{"compound": "amorphous InGaZnO4 of low density (5.53 g/cm³)", "system": "In atom (neighbours O at 2.09, 2.10, 2.10, 2.20 and 2.24 Å; nearest metal In at 3.12 Å; 5.58 Å from the defect) at an O vacancy with one H 2.6 Å away (charge 0; as H on metal; the missing O was bonded to 1 Ga and 3 Zn; the metals nearest to the vacant site are Ga at 2.0 Å, Zn at 2.3 Å, Zn at 2.6 Å, Zn at 2.8 Å and Zn at 3.3 Å)", "method": "DFT-r2SCAN", "remark": "a learned potential made the glass; the structure isn't a minimum in HSE06; it may ionize in a larger cell; this form is never the stable one in HSE06", "s contribution to the local spin moment in the PAW sphere [electrons]": 0.003, "p-orbital spin population in the atom's PAW sphere [electrons]": 0.001, "local d spin magnetization in the PAW sphere [electrons]": 0.000}
{"compound": "amorphous Ga-Zn-O with Ga:Zn = 2:1", "system": "Zn atom (neighbours O at 1.90, 2.00, 2.02 and 2.09 Å; nearest metal Zn at 2.80 Å; 4.15 Å from the defect) at an O vacancy holding two H (charge +1; as H2; the missing O was bonded to 2 Ga and 2 Zn; nearest metals Ga at 2.2 Å, Ga at 2.3 Å, Zn at 2.3 Å, Zn at 2.4 Å and Zn at 3.4 Å)", "method": "LAK on r2SCAN geometries", "remark": "a learned potential made the glass; this form is never the stable one in HSE06", "s contribution to the local spin moment in the PAW sphere [electrons]": 0.002, "p-orbital spin population in the atom's PAW sphere [electrons]": 0.001, "local d spin magnetization in the PAW sphere [electrons]": 0.001}
{"compound": "amorphous InGaZnO_x (In/Ga/Zn molar ratio 2/1/1)", "system": "O atom (neighbours Zn at 2.04 Å (which has 4 O), Zn at 2.10 Å (4 O), In at 2.15 Å (5 O), In at 2.16 Å (5 O); 3.14 Å from the defect) at an O vacancy with one H 2.0 Å away (charge 0; as H on metal; the missing O was bonded to 2 In and 2 Zn; the metals nearest to the vacant site are In at 2.1 Å, In at 2.2 Å, Zn at 2.2 Å, Zn at 2.4 Å and Zn at 3.4 Å)", "method": "DFT-r2SCAN", "remark": "a learned potential made the glass; it may ionize in a larger cell; this form is never the stable one in HSE06", "s contribution to the local spin moment in the PAW sphere [electrons]": 0.007, "p-orbital spin population in the atom's PAW sphere [electrons]": 0.039}
{"compound": "amorphous InGaZnO_x (In/Ga/Zn molar ratio 1/2/1)", "system": "O atom (neighbours Zn at 1.91 Å (which has 4 O), Zn at 1.92 Å (4 O), Zn at 1.94 Å (3 O); 2.69 Å from the defect) at an O vacancy with one H 3.4 Å away (charge 0; as H on metal; the missing O was bonded to 1 In, 2 Ga and 1 Zn; the metals nearest to the vacant site are In at 1.8 Å, Zn at 2.0 Å, Ga at 2.5 Å, Ga at 3.2 Å and Ga at 3.3 Å)", "method": "DFT-r2SCAN", "remark": "a learned potential made the glass; this form is never the stable one in HSE06", "s contribution to the local spin moment in the PAW sphere [electrons]": 0.006, "p-orbital spin population in the atom's PAW sphere [electrons]": 0.062}
{"compound": "amorphous In-Ga-O with In:Ga = 1:5", "system": "O atom (neighbours Ga at 1.80 Å (which has 4 O), Ga at 1.86 Å (5 O), In at 2.14 Å (4 O); 3.3 Å from the defect) at an O vacancy with one H 2.8 Å away (charge 0; as H on metal; the missing O was bonded to 1 In and 2 Ga; the metals nearest to the vacant site are Ga at 2.1 Å, In at 2.2 Å, Ga at 2.6 Å, In at 2.8 Å and Ga at 3.2 Å)", "method": "LAK on r2SCAN geometries", "remark": "a learned potential made the glass; this form is never the stable one in HSE06", "s contribution to the local spin moment in the PAW sphere [electrons]": 0.012, "p-orbital spin population in the atom's PAW sphere [electrons]": 0.071}
{"compound": "amorphous In-Zn-O with In:Zn = 1:2", "system": "O atom (neighbours Zn at 1.91 Å (which has 4 O), Zn at 2.00 Å (4 O), In at 2.15 Å (5 O), In at 2.27 Å (4 O); 2.49 Å from the defect) at an O vacancy with one H 3.9 Å away (charge 0; as H on metal; the missing O was bonded to 1 In and 3 Zn; the metals nearest to the vacant site are In at 1.9 Å, Zn at 1.9 Å, In at 2.4 Å, In at 2.6 Å and Zn at 3.2 Å)", "method": "DFT-r2SCAN", "remark": "a learned potential made the glass; it may ionize in a larger cell; this form is never the stable one in HSE06", "s contribution to the local spin moment in the PAW sphere [electrons]": 0.007, "p-orbital spin population in the atom's PAW sphere [electrons]": 0.068}
{"compound": "amorphous InGaZnO_x (In/Ga/Zn molar ratio 2/3/1)", "system": "H atom (neighbours Ga at 1.67 Å (which has 4 O); nearest O at 2.43 and 2.56 Å) at an O vacancy holding one H (charge 0; as H on metal; the missing O was bonded to 1 In, 2 Ga and 1 Zn; nearest metals Ga at 1.9 Å, Zn at 2.1 Å, Ga at 2.5 Å, In at 2.7 Å and Ga at 3.3 Å)", "method": "LAK on r2SCAN geometries", "remark": "a learned potential made the glass; it may ionize in a larger cell; this form is never the stable one in HSE06", "s contribution to the local spin moment in the PAW sphere [electrons]": 0.006}
{"compound": "amorphous In-Ga-O with In:Ga = 1:2", "system": "Ga atom (neighbours O at 1.81, 1.84, 1.86 and 1.87 Å; nearest metal Ga at 2.93 Å; 7.22 Å from the defect) at an O vacancy holding one H (charge 0; as H on metal; the missing O was bonded to 4 Ga; nearest metals Ga at 1.7 Å, Ga at 2.0 Å, Ga at 2.1 Å, Ga at 2.1 Å and Ga at 3.3 Å)", "method": "DFT-r2SCAN", "remark": "a learned potential made the glass; this form is never the stable one in HSE06", "s contribution to the local spin moment in the PAW sphere [electrons]": 0.003, "p-orbital spin population in the atom's PAW sphere [electrons]": 0.004, "local d spin magnetization in the PAW sphere [electrons]": 0.001}
{"compound": "amorphous In-Ga-Zn oxide (In:Ga:Zn = 1:1:2)", "system": "In atom (neighbours O at 2.09, 2.16, 2.16, 2.31 and 2.57 Å; nearest metal Ga at 3.18 Å; 2.05 Å from the defect) with the most spin in its sphere at an O vacancy with one H 3.6 Å away (charge 0; as H on metal; the missing O was bonded to 1 In, 1 Ga and 2 Zn; the metals nearest to the vacant site are In at 2.0 Å, In at 2.0 Å, Zn at 2.1 Å, Ga at 2.6 Å and Zn at 3.3 Å)", "method": "HSE06 on r2SCAN geometries", "remark": "a learned potential made the glass; it may ionize in a larger cell; this form is never the stable one in HSE06", "s contribution to the local spin moment in the PAW sphere [electrons]": 0.078, "p-orbital spin population in the atom's PAW sphere [electrons]": 0.041, "local d spin magnetization in the PAW sphere [electrons]": 0.011}
{"compound": "amorphous InGaZnO_x (In/Ga/Zn molar ratio 1/4/1)", "system": "Ga atom (neighbours O at 1.83, 1.87, 1.88 and 1.90 Å; nearest metal In at 3.11 Å; 6.9 Å from the defect) at an O vacancy holding one H (charge 0; as H on metal; the missing O was bonded to 1 In and 2 Ga; nearest metals Ga at 1.7 Å, Ga at 2.1 Å, In at 3.0 Å, Ga at 3.2 Å and Ga at 3.3 Å)", "method": "DFT-r2SCAN", "remark": "a learned potential made the glass; it may ionize in a larger cell; this form is never the stable one in HSE06", "s contribution to the local spin moment in the PAW sphere [electrons]": 0.006, "p-orbital spin population in the atom's PAW sphere [electrons]": 0.003, "local d spin magnetization in the PAW sphere [electrons]": 0.001}
{"compound": "amorphous In-Zn-O with In:Zn = 1:3", "system": "In atom (neighbours O at 2.10, 2.19, 2.20, 2.21 and 2.37 Å; nearest metal Zn at 3.02 Å; 2.1 Å from the defect) at an O vacancy holding one H (charge 0; as H on metal; the missing O was bonded to 1 In and 3 Zn; nearest metals Zn at 1.6 Å, In at 2.1 Å, Zn at 2.1 Å, Zn at 2.1 Å and Zn at 3.1 Å)", "method": "HSE06 on r2SCAN geometries", "remark": "a learned potential made the glass; it may ionize in a larger cell; this form is never the stable one in HSE06", "s contribution to the local spin moment in the PAW sphere [electrons]": 0.033, "p-orbital spin population in the atom's PAW sphere [electrons]": 0.022, "local d spin magnetization in the PAW sphere [electrons]": 0.006}
{"compound": "amorphous In-Ga-Zn oxide (In:Ga:Zn = 2:1:3)", "system": "O atom (neighbours Zn at 1.89 Å (which has 4 O), Zn at 1.91 Å (4 O), In at 2.19 Å (6 O), Zn at 2.45 Å (5 O); 3.4 Å from the defect) at an O vacancy holding one H (charge 0; as H on metal; the missing O was bonded to 1 In and 2 Zn; nearest metals Zn at 1.9 Å, In at 2.2 Å, Zn at 2.2 Å, In at 2.8 Å and Zn at 3.1 Å)", "method": "DFT-r2SCAN", "remark": "a learned potential made the glass; it may ionize in a larger cell; this form is never the stable one in HSE06", "s contribution to the local spin moment in the PAW sphere [electrons]": 0.003, "p-orbital spin population in the atom's PAW sphere [electrons]": 0.038}
{"compound": "amorphous In-Zn-O with In:Zn = 2:1", "system": "H atom (neighbours Zn at 1.72 Å (which has 3 O), In at 1.87 Å (3 O); nearest O at 2.65 and 2.77 Å) at an O vacancy with one H 3.3 Å away (charge 0; as H on metal; the missing O was bonded to 1 In and 2 Zn; the metals nearest to the vacant site are In at 2.0 Å, In at 2.0 Å, In at 2.6 Å, In at 2.7 Å and In at 3.8 Å)", "method": "LAK on r2SCAN geometries", "remark": "a learned potential made the glass; it may ionize in a larger cell; this form is never the stable one in HSE06", "s contribution to the local spin moment in the PAW sphere [electrons]": 0.029}
{"compound": "amorphous Ga-Zn-O with Ga:Zn = 1:2", "system": "O atom (neighbours Ga at 1.86 Å (which has 4 O), Ga at 1.98 Å (5 O), Zn at 2.02 Å (3 O); 2.98 Å from the defect) at an O vacancy holding one H (charge 0; as H on metal; the missing O was bonded to 1 Ga and 3 Zn; nearest metals Ga at 2.0 Å, Zn at 2.0 Å, Zn at 2.3 Å, Zn at 2.4 Å and Ga at 3.6 Å)", "method": "LAK on r2SCAN geometries", "remark": "a learned potential made the glass; this form is never the stable one in HSE06", "s contribution to the local spin moment in the PAW sphere [electrons]": 0.006, "p-orbital spin population in the atom's PAW sphere [electrons]": 0.052}
{"compound": "amorphous InGaZnO_x (In/Ga/Zn molar ratio 1/3/2)", "system": "O atom (neighbours Ga at 1.88 Å (which has 3 O), Ga at 1.88 Å (5 O), In at 2.13 Å (5 O); 3.28 Å from the defect) at an O vacancy holding one H (charge 0; as H on metal; the missing O was bonded to 2 Ga and 1 Zn; nearest metals Ga at 2.0 Å, Zn at 2.0 Å, Ga at 2.1 Å, Ga at 3.4 Å and Zn at 3.9 Å)", "method": "HSE06 on r2SCAN geometries", "remark": "a learned potential made the glass; this form is never the stable one in HSE06", "s contribution to the local spin moment in the PAW sphere [electrons]": 0.008, "p-orbital spin population in the atom's PAW sphere [electrons]": 0.041}
{"compound": "amorphous Ga-Zn oxide (Ga:Zn = 1:1)", "system": "Ga atom (neighbours O at 1.83, 1.85, 1.85 and 1.92 Å; nearest metal Zn at 2.71 Å; 7.12 Å from the defect) at an O vacancy holding one H (charge 0; as H on metal; the missing O was bonded to 2 Ga and 1 Zn; nearest metals Ga at 1.9 Å, Ga at 2.0 Å, Zn at 3.4 Å, Ga at 3.7 Å and Ga at 3.7 Å)", "method": "DFT-r2SCAN", "remark": "a learned potential made the glass; this form is never the stable one in HSE06", "s contribution to the local spin moment in the PAW sphere [electrons]": 0.002, "p-orbital spin population in the atom's PAW sphere [electrons]": 0.002, "local d spin magnetization in the PAW sphere [electrons]": 0.001}
{"compound": "amorphous In-Ga-Zn oxide (In:Ga:Zn = 10:1:1)", "system": "In atom (neighbours O at 2.03, 2.07, 2.10 and 2.15 Å; nearest metal In at 3.21 Å; 2.39 Å from the defect) at an O vacancy holding one H (charge 0; as H on metal; the missing O was bonded to 2 In and 1 Ga; nearest metals In at 2.1 Å, Ga at 2.2 Å, In at 2.4 Å, Zn at 3.8 Å and In at 3.9 Å)", "method": "HSE06 on r2SCAN geometries", "remark": "a learned potential made the glass; it may ionize in a larger cell; this form is never the stable one in HSE06", "s contribution to the local spin moment in the PAW sphere [electrons]": 0.008, "p-orbital spin population in the atom's PAW sphere [electrons]": 0.009, "local d spin magnetization in the PAW sphere [electrons]": 0.006}
{"compound": "amorphous InGaZnO_x (In/Ga/Zn molar ratio 4/1/1)", "system": "In atom (neighbours O at 2.07, 2.11, 2.13, 2.17, 2.19 and 2.47 Å; nearest metal In at 3.23 Å; 5.08 Å from the defect) at an O vacancy with one H 2.0 Å away (charge 0; as H on metal; the missing O was bonded to 3 In and 1 Zn; the metals nearest to the vacant site are In at 1.9 Å, Ga at 1.9 Å, In at 2.5 Å, In at 3.0 Å and Zn at 3.0 Å)", "method": "LAK on r2SCAN geometries", "remark": "a learned potential made the glass; the structure isn't a minimum in HSE06; it may ionize in a larger cell; this form is never the stable one in HSE06", "s contribution to the local spin moment in the PAW sphere [electrons]": 0.001, "p-orbital spin population in the atom's PAW sphere [electrons]": 0.000, "local d spin magnetization in the PAW sphere [electrons]": 0.000}